Simulation summary

According to GGA-PBE, Cl replacing O (next to 1 Al and 2 Ta) in alumotantite (aluminum orthotantalate) (6.25% Cl doping) has a calculated largest energy gap near the Fermi level of 3.248 eV and a calculated gap between the highest occupied and lowest unoccupied levels of 0.000 eV.